Calculated properties

1. trigonal In3Ga3N4As2 (space group P3m1, trigonal): GGA-PBEsol V/N 16.8 Å^3/atom
2. hexagonal NbNiSn (space group P63/mmc, hexagonal): GGA-PBEsol V/N 16.0 Å^3/atom
3. hexagonal K2HfH6 (space group P-62m, hexagonal), +0.5% biaxial strain in the (0001) plane: GGA-PBEsol V/N 12.4 Å^3/atom
4. orthorhombic HfAg (space group Pmma, orthorhombic): vdW-DF-cx V/N 18.7 Å^3/atom
5. cubic Ca3InO (space group Pm-3m, cubic), at 2 GPa: MACE-MPA-0 (machine-learned potential) V/N 22.8 Å^3/atom
6. hexagonal SrPt2Ag3 (space group P6/mmm, hexagonal): r2SCAN+SOC V/N 20.1 Å^3/atom
7. rhombohedral Bi2PbSnO6 (space group R-3, rhombohedral): r²SCAN V/N 16.4 Å^3/atom
8. monoclinic AsS2 (space group C2/m, monoclinic): HSE06+D3(BJ) V/N 21.1 Å^3/atom